{"compound": "a-SiO2 with an OH site density of 4.1 sites/nm²", "system": "reaction [C11H19O2]* + Ru(EtCp)2 → EtCp* + [C11H19O2]Ru(EtCp)* (Ru(EtCp)2 = bis(ethylcyclopentadienyl)ruthenium) at a full inhibitor layer of 2,2,6,6-tetramethyl-3,5-heptanedione (enol) (bound by Hthd + OH* → C11H19O2* + H2O; 1.4 per nm²), less one molecule per cell,, at a gas pressure of 10 Pa, in a 1.45 nm² simulation cell", "method": "transition-state theory on rev-vdW-DF2//r2SCAN+rVV10", "remark": "not checked against measurements; from a constrained structure, not a true saddle; one patch of a glass that a learned potential made; the final products' energy is unknown; the slab has a lower form; with estimated vibrations", "log10 of net reaction events per site per second at 150 °C, disregarding competing reactions": -66.5, "log10 of net reaction events per site per second at 250 °C, disregarding competing reactions": -54.0, "log10 of net reaction events per site per second at 350 °C, disregarding competing reactions": -45.5}
{"compound": "amorphous Al2O3 with 7.2 OH per nm²", "system": "reaction Mo(cht)(CO)3 → Mo(cht)(CO)2* + CO (Mo(cht)(CO)3 = tricarbonyl(cycloheptatriene)molybdenum) at a full inhibitor layer of aniline (bound by aniline + OH* → C6H6N* + H2O; 4.5 per nm²), 1.11 nm² cell, gas at 10 Pa", "method": "transition-state theory on HSE06-D3(BJ)//r2SCAN+rVV10", "remark": "not checked against measurements; a structure isn't fully relaxed; from a constrained structure, not a true saddle; one patch of a glass that a learned potential made; other bonds change too; the final products' energy is unknown; the slab has a lower form; with estimated vibrations", "log10 of net reaction events per site per second at 150 °C, disregarding competing reactions": -97.2, "log10 of net reaction events per site per second at 250 °C, disregarding competing reactions": -79.0, "log10 of net reaction events per site per second at 350 °C, disregarding competing reactions": -66.7}
{"compound": "clean (0001) surface of ruthenium", "system": "reaction [C2F3O2]* + Ru(EtCp)2 → EtCp* + [C2F3O2]Ru(EtCp)* (Ru(EtCp)2 = bis(ethylcyclopentadienyl)ruthenium) at a full inhibitor layer of CF3COOH (bound by CF3COOH → C2O2F3* + ½ H2; 6.3 per nm²), at a gas pressure of 10 Pa, in a 1.57 nm² simulation cell", "method": "transition-state theory on rev-vdW-DF2//r2SCAN+rVV10", "remark": "not checked against measurements; a structure isn't fully relaxed; a surface atom is drawn up, over an unknown barrier; from a constrained structure, not a true saddle; its electronic state is in doubt; the final products' energy is unknown; with estimated vibrations", "log10 of net reaction events per site per second at 150 °C, disregarding competing reactions": -109.9, "log10 of net reaction events per site per second at 250 °C, disregarding competing reactions": -89.2, "log10 of net reaction events per site per second at 350 °C, disregarding competing reactions": -75.1}
{"compound": "a-Si3N4 surface bearing 4.3 NH2 groups and 4.3 NH groups per nm²", "system": "reaction [C5H7O2]* + Mo(C6H6)2 → [C5H7O2]Mo(C6H6)* + C6H6 at a full inhibitor layer of acetylacetone (enol) (bound by Hacac + NH2* → C5H7O2* + NH3; 3.4 per nm²), at a gas pressure of 10 Pa, in a 1.16 nm² simulation cell", "method": "transition-state theory on rev-vdW-DF2//r2SCAN+rVV10", "remark": "not checked against measurements; a structure isn't fully relaxed; from a constrained structure, not a true saddle; its edge-sharing tetrahedra may be unusually reactive; one patch of a glass that a learned potential made; the slab has a lower form; the top may be a constrained point on the way into the layer; with estimated vibrations", "log10 of net reaction events per site per second at 150 °C, disregarding competing reactions": -14.2, "log10 of net reaction events per site per second at 250 °C, disregarding competing reactions": -11.6, "log10 of net reaction events per site per second at 350 °C, disregarding competing reactions": -9.7}
{"compound": "bare TiN(100) slab", "system": "reaction [C2H6N]* + Mo(PhEt)2 → [C2H6N]Mo(PhEt)* + PhEt (Mo(PhEt)2 = bis(ethylbenzene)molybdenum) at a full inhibitor layer of bis(dimethylamino)dimethylsilane (bound by SiMe2(NMe2)2 → SiC4H12N* + C2H6N*; 1.1 per nm²), at a gas pressure of 10 Pa, in a 1.78 nm² simulation cell", "method": "transition-state theory on optB88-vdW//r2SCAN+rVV10", "remark": "not checked against measurements; a structure isn't fully relaxed; from a constrained structure, not a true saddle; the true top may be higher; with estimated vibrations", "log10 of net reaction events per site per second at 150 °C, disregarding competing reactions": -15.6, "log10 of net reaction events per site per second at 250 °C, disregarding competing reactions": -13.0, "log10 of net reaction events per site per second at 350 °C, disregarding competing reactions": -11.2}
{"compound": "bare W(110)", "system": "reaction Hf(NMe2)4 → Hf(NMe2)3* + NMe2* (Hf(NMe2)4 = tetrakis(dimethylamido)hafnium) at a full inhibitor layer of pyridine (bound by pyridine → C5H4N* + ½ H2; 4.7 per nm²), 1.48 nm² cell, gas at 10 Pa", "method": "transition-state theory on r2SCAN+rVV10", "remark": "not checked against measurements; a higher saddle may lie on the way; an unconfirmed saddle; the inhibitors move aside, over an unknown barrier; the product can fall back, so it assumes a further step that takes 1 s; with estimated vibrations", "log10 of net reaction events per site per second at 150 °C, disregarding competing reactions": -35.8, "log10 of net reaction events per site per second at 250 °C, disregarding competing reactions": -31.2, "log10 of net reaction events per site per second at 350 °C, disregarding competing reactions": -29.3}
{"compound": "amorphous HfO2 with 6.7 OH per nm²", "system": "reaction [C4H9O3P]H* + Hf(OtBu)4 → [C4H9O3P]Hf(OtBu)3* + tBuOH (Hf(OtBu)4 = tetrakis(tert-butoxo)hafnium) at a full inhibitor layer of butylphosphonic acid (bound by BuPO3H2 + OH* → PC4H10O3* + H2O; 3.3 per nm²), less one molecule per cell,, 1.19 nm² cell, gas at 10 Pa", "method": "transition-state theory on optB88-vdW//r2SCAN+rVV10", "remark": "not checked against measurements; crowded by its periodic images; one patch of a glass that a learned potential made; other bonds change too; with estimated vibrations", "log10 of net reaction events per site per second at 150 °C, disregarding competing reactions": 1.1, "log10 of net reaction events per site per second at 250 °C, disregarding competing reactions": 1.3, "log10 of net reaction events per site per second at 350 °C, disregarding competing reactions": 0.1}
{"compound": "clean (111) surface of copper", "system": "reaction BuSH → SH* + C4H9* (BuSH = butanethiol), at a gas pressure of 10 Pa, in a 0.88 nm² simulation cell", "method": "transition-state theory on rev-vdW-DF2//r2SCAN+rVV10", "remark": "this method missed its lab check on sticking probabilities; the product can fall back, so it assumes a further step that takes 1 s; with estimated vibrations", "log10 of net reaction events per site per second at 150 °C, disregarding competing reactions": -4.6, "log10 of net reaction events per site per second at 250 °C, disregarding competing reactions": -6.4, "log10 of net reaction events per site per second at 350 °C, disregarding competing reactions": -7.5, "log10 of net reaction events per site per second at 450 °C, disregarding competing reactions": -8.3}